Simulation summary

According to r2SCAN+SOC, Ba5Sr4Ca4 [P-1] has a density of states N(E) averaged over approximately E$_{F}$ ± 0.4 eV of 1.338 states/eV per atom.
At the hybrid DFT (HSE06) level, the (010) surface of Ba3Ge4 [Immm] (7.5 Å film) shows a density of states N(E) averaged over approximately E$_{F}$ ± 0.2 eV of 0.403 states/eV per atom.
At the WC level, a (010) film of Ca3PdCu (about 8 Å thick (on the ordered crystal's own axes), with Sr for the outermost Ca) shows an E$_{vac}$ − E$_{F}$ of 1.7 eV.
According to DFT (r2SCAN), KHgS [C2/m] has a formation energy of -0.8 eV atom⁻¹.
According to mBEEF, the neutral H interstitial (H$_{\mathrm{i}}$) in tetragonal IrTa [P4/mmm] (32-atom host supercell, Ta-rich regime) (remark: doubtful: it includes the strain energy of another functional's geometry) has a formation energy of 0.2 eV.
According to DFT (r2SCAN), Au incorporated on the Ge sublattice (Au$_{\mathrm{Ge}}$) in a sheet of GeGaSbSe (on 1 of 9 sublattice sites) has an a-axis lattice constant of 3.923 Å, a geometric thickness (center to center of the outermost atoms) of 4.975 Å, a mean distance between the dopant and its 4 nearest neighbours of 2.644 Å and a per-atom area change ΔA/A$_{0}$ of -1.874 %.
At the DFT (r2SCAN) level, trigonal NiPt$_{2}$PdGe$_{2}$ [P3m1] shows a density of states N(E) averaged over approximately E$_{F}$ ± 0.4 eV of 0.343 states/eV per atom.
At the DFT (r2SCAN) level, the neutral H interstitial (H$_{\mathrm{i}}$) in cubic FeZr [Pm$\bar{3}$m] (calculated in a cell of 32 atoms) shows a maximum host-atom displacement Δr$_{max}$ of 0.104 Å.
At the DFT (r2SCAN) level, the (100) surface of Sr2CoTcO6 [I4/m, No. 87] (8.2 Å film) (remark: not the ground state) shows an ionisation energy of 4.7 eV.
According to PET-OMat-S (machine-learned potential), a neutral As-on-Ga antisite defect (As$_{\mathrm{Ga}}$) (next to 2 As and 2 Sb) in orthorhombic ordered Ga$_{0.5}$Al$_{0.5}$As$_{0.25}$Sb$_{0.75}$ [Pmm2] (32-atom simulation cell, with respect to the elemental phases) has a formation energy of 1.2 eV.
According to mBEEF, Y2SSe2 [Immm] has a computed minimum direct energy gap of 2.204 eV.
At the DFT (PBEsol) level, a (010)-cut slab of Ni$_{2}$VGe (approximately 8 Å thick, indexed in the ordered unit cell, with Pt on the outermost Ni sites) shows a density of states N(E) averaged over approximately E$_{F}$ ± 0.2 eV of 0.745 states/eV per atom.
At the DFT (PBEsol) level, the neutral Ga vacancy (V$_{\mathrm{Ga}}$) (site 2 of 4) in monoclinic Al$_{3}$Ga$_{8}$ [C2/m] (calculated in a cell of 44 atoms) shows a density of states N(E) averaged over approximately E$_{F}$ ± 0.4 eV of 0.384 states/eV per atom.
According to DFT (PBEsol), the (100) face of tetragonal CdCs$_{2}$GeTe$_{4}$ [I$\bar{4}$2m] (film 9.0 angstroms in thickness) has an ionisation energy of 5.1 eV.
According to TASK, orthorhombic ordered PbS$_{0.875}$Se$_{0.125}$ [Cmmm] has a computed largest gap near E$_{F}$ of 1.449 eV and a computed energy gap between occupied and unoccupied states of 1.449 eV.
At the DFT (LDA) level, the (001) surface of NaHg [Cmcm] (10.3 Å film) shows a density of states N(E) averaged over approximately E$_{F}$ ± 0.2 eV of 0.354 states/eV per atom.
At the DFT (r2SCAN) level, monoclinic Cu$_{8}$Pt$_{3}$ [C2/m] shows an a-axis lattice constant of 8.202 Å, a b of 3.713 Å and a c lattice constant of 9.470 Å.
According to hybrid DFT (HSE06), Cd incorporated on the Ag sublattice (Cd$_{\mathrm{Ag}}$) in tetragonal In$_{4}$AgAu [P4/mmm] (on 1 of 4 sublattice sites) (remark: doubtful) has a density of states N(E) averaged over approximately E$_{F}$ ± 0.4 eV of 0.302 states/eV per atom.
At the hybrid DFT (HSE06) level, Sr incorporated on the Y sublattice (Sr$_{\mathrm{Y}}$) in fergusonite yttrium orthoniobate [C2/c] (on 1 of 8 sublattice sites) shows a computed energy gap between occupied and unoccupied states of 0.000 eV.
At the hybrid DFT (HSE06) level, orthorhombic WZr$_{3}$N$_{6}$ [Cmc2$_{1}$] shows a formation energy of -1.3 eV atom⁻¹.
At the hybrid DFT (HSE06) level, the (0001) face of trigonal Zn$_{6}$RuCa$_{2}$ [P$\bar{3}$m1] (film 11.6 angstroms in thickness) shows a computed VBM–CBM gap of 0.0 eV.
According to DFT (r2SCAN), As incorporated on the S sublattice (As$_{\mathrm{S}}$) (site 3 of 5) in monoclinic NaPS$_{3}$ [P2$_{1}$/m] (on 1 of 24 sublattice sites) has a net spin magnetic moment per cell of 1 μ_B and a largest on-site spin moment of 0.336 μ_B.
According to hybrid DFT (HSE06), trigonal ordered Sn$_{6}$Ge$_{0.5}$Si$_{0.5}$O$_{8}$ [P3m1] has a computed largest gap near E$_{F}$ of 2.584 eV and a computed energy gap between occupied and unoccupied states of 2.584 eV.
At the DFT (r2SCAN) level, the (10$\bar{1}$0) face of rhombohedral NbTa$_{2}$P$_{3}$ [R32] (film 8.2 angstroms in thickness) shows an E$_{vac}$ − E$_{F}$ of 4.1 eV.